Calculated properties

La4GeAsTe2 in P2/m; r²SCAN+rVV10; elastic modulus c<sub>46</sub> 20.5 GPa
CaMn(PO₄)₂ in P3̄; r²SCAN+U; elastic modulus c<sub>11</sub> 140 GPa; elastic modulus c<sub>12</sub> 25.5 GPa; elastic modulus c<sub>13</sub> 51.1 GPa; elastic modulus c<sub>33</sub> 102 GPa; elastic modulus c<sub>44</sub> 46.5 GPa; elastic modulus c<sub>14</sub> 6.9 GPa
Ta<sub>4</sub>ZnTe<sub>4</sub>Se<sub>4</sub> in F-43m; r²SCAN+rVV10; elastic modulus c<sub>11</sub> 106 GPa; elastic modulus c<sub>12</sub> 49.3 GPa; elastic modulus c<sub>44</sub> 43.9 GPa
Ga<sub>3</sub>Cu<sub>2</sub>Y<sub>3</sub> in Cmcm; r²SCAN; elastic modulus c<sub>11</sub> 160 GPa; elastic modulus c<sub>12</sub> 57.4 GPa; elastic modulus c<sub>13</sub> 53.6 GPa; elastic modulus c<sub>22</sub> 131 GPa; elastic modulus c<sub>23</sub> 45.3 GPa; elastic modulus c<sub>33</sub> 145 GPa
PtNi<sub>2</sub>Mg<sub>8</sub> in C2/m; r²SCAN; elastic modulus c<sub>44</sub> 38.4 GPa; elastic modulus c<sub>55</sub> 14.6 GPa; elastic modulus c<sub>66</sub> 37.2 GPa; elastic modulus c<sub>15</sub> -10.9 GPa; elastic modulus c<sub>25</sub> -2.2 GPa; elastic modulus c<sub>35</sub> 3.9 GPa
Sn<sub>4</sub>PdNiCa<sub>2</sub> in Amm2; r²SCAN; elastic modulus c<sub>44</sub> 26.3 GPa; elastic modulus c<sub>55</sub> 19.4 GPa; elastic modulus c<sub>66</sub> 55.7 GPa
Sc<sub>3</sub>SiTe<sub>2</sub> in C2/m; r²SCAN; elastic modulus c<sub>46</sub> 14.0 GPa
V2(PO4)(P2O7) in P-1; r²SCAN+U; elastic modulus c<sub>11</sub> 153 GPa; elastic modulus c<sub>12</sub> 69.9 GPa; elastic modulus c<sub>13</sub> 58.6 GPa; elastic modulus c<sub>22</sub> 142 GPa; elastic modulus c<sub>23</sub> 59.1 GPa; elastic modulus c<sub>33</sub> 139 GPa
CuErS<sub>2</sub> in Pnma; r²SCAN; elastic modulus c<sub>11</sub> 118 GPa; elastic modulus c<sub>12</sub> 49.0 GPa; elastic modulus c<sub>13</sub> 63.6 GPa; elastic modulus c<sub>22</sub> 141 GPa; elastic modulus c<sub>23</sub> 51.2 GPa; elastic modulus c<sub>33</sub> 142 GPa
Ag<sub>7</sub>MgSr<sub>2</sub> in P-4m2; r²SCAN; elastic modulus c<sub>11</sub> 57.2 GPa; elastic modulus c<sub>12</sub> 45.8 GPa; elastic modulus c<sub>13</sub> 52.7 GPa; elastic modulus c<sub>33</sub> 81.3 GPa; elastic modulus c<sub>44</sub> 18.0 GPa; elastic modulus c<sub>66</sub> 16.9 GPa
Ca8SbAs5 in I-4; r²SCAN+rVV10; elastic modulus c<sub>11</sub> 91.6 GPa; elastic modulus c<sub>12</sub> 27.1 GPa; elastic modulus c<sub>13</sub> 23.9 GPa; elastic modulus c<sub>33</sub> 104 GPa; elastic modulus c<sub>44</sub> 21.1 GPa; elastic modulus c<sub>66</sub> 13.8 GPa
CrP<sub>3</sub>O<sub>9</sub> in C2/c; r²SCAN+U; elastic modulus c<sub>44</sub> 47.3 GPa; elastic modulus c<sub>55</sub> 67.7 GPa; elastic modulus c<sub>66</sub> 72.6 GPa; elastic modulus c<sub>15</sub> -16.5 GPa; elastic modulus c<sub>25</sub> 13.1 GPa; elastic modulus c<sub>35</sub> 10.6 GPa
CaYIn4 in Pmmm; r²SCAN; elastic modulus c<sub>11</sub> 68.3 GPa; elastic modulus c<sub>12</sub> 36.8 GPa; elastic modulus c<sub>13</sub> 35.6 GPa; elastic modulus c<sub>22</sub> 95.0 GPa; elastic modulus c<sub>23</sub> 43.6 GPa; elastic modulus c<sub>33</sub> 91.0 GPa
SnCuBi<sub>2</sub>Se<sub>5</sub> in Cmc2<sub>1</sub>; r²SCAN+rVV10; elastic modulus c<sub>11</sub> 80.8 GPa; elastic modulus c<sub>12</sub> 32.1 GPa; elastic modulus c<sub>13</sub> 21.4 GPa; elastic modulus c<sub>22</sub> 61.8 GPa; elastic modulus c<sub>23</sub> 21.5 GPa; elastic modulus c<sub>33</sub> 48.7 GPa
RbBiGeS4 in P21/c; r²SCAN+rVV10; elastic modulus c<sub>46</sub> -0.1 GPa
ZnRh<sub>3</sub>Y<sub>4</sub> in Pmmm; r²SCAN; elastic modulus c<sub>44</sub> 46.2 GPa; elastic modulus c<sub>55</sub> 39.6 GPa; elastic modulus c<sub>66</sub> 42.3 GPa
In<sub>4</sub>PdIrSr<sub>2</sub> in Amm2; r²SCAN; elastic modulus c<sub>11</sub> 93.9 GPa; elastic modulus c<sub>12</sub> 65.8 GPa; elastic modulus c<sub>13</sub> 31.2 GPa; elastic modulus c<sub>22</sub> 108 GPa; elastic modulus c<sub>23</sub> 37.9 GPa; elastic modulus c<sub>33</sub> 65.9 GPa
Pd<sub>4</sub>La<sub>2</sub>Ge<sub>3</sub>As in P4mm; r²SCAN; elastic modulus c<sub>11</sub> 177 GPa; elastic modulus c<sub>12</sub> 64.1 GPa; elastic modulus c<sub>13</sub> 93.1 GPa; elastic modulus c<sub>33</sub> 167 GPa; elastic modulus c<sub>44</sub> 51.9 GPa; elastic modulus c<sub>66</sub> 33.6 GPa
CoVGe in Pnma; r²SCAN; elastic modulus c<sub>44</sub> 96.3 GPa; elastic modulus c<sub>55</sub> 102 GPa; elastic modulus c<sub>66</sub> 123 GPa
PrAs in Fm-3m; r²SCAN+rVV10; elastic modulus c<sub>11</sub> 183 GPa; elastic modulus c<sub>12</sub> 21.9 GPa; elastic modulus c<sub>44</sub> 36.3 GPa
SnBr4 in P21/c; r²SCAN+rVV10; elastic modulus c<sub>46</sub> 0.0 GPa
ScO in P6<sub>3</sub>/m; r²SCAN; elastic modulus c<sub>11</sub> 167 GPa; elastic modulus c<sub>12</sub> 59.8 GPa; elastic modulus c<sub>13</sub> 95.2 GPa; elastic modulus c<sub>33</sub> 204 GPa; elastic modulus c<sub>44</sub> 24.7 GPa
BaMg2As2 in I4/mmm; r²SCAN+rVV10; elastic modulus c<sub>11</sub> 109 GPa; elastic modulus c<sub>12</sub> 12.2 GPa; elastic modulus c<sub>13</sub> 24.8 GPa; elastic modulus c<sub>33</sub> 76.3 GPa; elastic modulus c<sub>44</sub> 14.1 GPa; elastic modulus c<sub>66</sub> 32.9 GPa
GaIrCu<sub>2</sub> in F-43m; r²SCAN (remark: elastically unstable); elastic modulus c<sub>11</sub> 186 GPa; elastic modulus c<sub>12</sub> 205 GPa; elastic modulus c<sub>44</sub> 103 GPa
Al<sub>3</sub>AuLa<sub>3</sub> in C2/m; r²SCAN; elastic modulus c<sub>44</sub> 36.2 GPa; elastic modulus c<sub>55</sub> 9.2 GPa; elastic modulus c<sub>66</sub> 20.6 GPa; elastic modulus c<sub>15</sub> -4.6 GPa; elastic modulus c<sub>25</sub> -0.3 GPa; elastic modulus c<sub>35</sub> -8.9 GPa
C<sub>30</sub>H<sub>28</sub>N<sub>2</sub>NiS<sub>4</sub> in P-1; r²SCAN+rVV10; elastic modulus c<sub>11</sub> 17.6 GPa; elastic modulus c<sub>12</sub> 9.9 GPa; elastic modulus c<sub>13</sub> 8.8 GPa; elastic modulus c<sub>22</sub> 17.9 GPa; elastic modulus c<sub>23</sub> 12.2 GPa; elastic modulus c<sub>33</sub> 17.4 GPa
Zr2CuAs in P21/m; r²SCAN; elastic modulus c<sub>44</sub> 118 GPa; elastic modulus c<sub>55</sub> 74.6 GPa; elastic modulus c<sub>66</sub> 85.9 GPa; elastic modulus c<sub>15</sub> 7.5 GPa; elastic modulus c<sub>25</sub> -8.5 GPa; elastic modulus c<sub>35</sub> 14.4 GPa
Ti2Pd3Cu4 in C2/m; r²SCAN; elastic modulus c<sub>11</sub> 258 GPa; elastic modulus c<sub>12</sub> 141 GPa; elastic modulus c<sub>13</sub> 111 GPa; elastic modulus c<sub>22</sub> 226 GPa; elastic modulus c<sub>23</sub> 160 GPa; elastic modulus c<sub>33</sub> 247 GPa
ZrRh2Si2 in P21/m; r²SCAN; elastic modulus c<sub>11</sub> 305 GPa; elastic modulus c<sub>12</sub> 154 GPa; elastic modulus c<sub>13</sub> 161 GPa; elastic modulus c<sub>22</sub> 277 GPa; elastic modulus c<sub>23</sub> 152 GPa; elastic modulus c<sub>33</sub> 284 GPa
CuRh<sub>3</sub>Zr<sub>2</sub> in P-3m1; r²SCAN; elastic modulus c<sub>11</sub> 276 GPa; elastic modulus c<sub>12</sub> 165 GPa; elastic modulus c<sub>13</sub> 126 GPa; elastic modulus c<sub>33</sub> 308 GPa; elastic modulus c<sub>44</sub> 17.7 GPa; elastic modulus c<sub>14</sub> -25.5 GPa
MgAg4Al2 in R-3m; r²SCAN; elastic modulus c<sub>11</sub> 156 GPa; elastic modulus c<sub>12</sub> 66.4 GPa; elastic modulus c<sub>13</sub> 55.8 GPa; elastic modulus c<sub>33</sub> 73.7 GPa; elastic modulus c<sub>44</sub> 17.5 GPa; elastic modulus c<sub>14</sub> 6.1 GPa
MgZnSe2 in Cm; r²SCAN+rVV10; elastic modulus c<sub>11</sub> 99.6 GPa; elastic modulus c<sub>12</sub> 33.5 GPa; elastic modulus c<sub>13</sub> 43.1 GPa; elastic modulus c<sub>22</sub> 95.1 GPa; elastic modulus c<sub>23</sub> 45.4 GPa; elastic modulus c<sub>33</sub> 88.0 GPa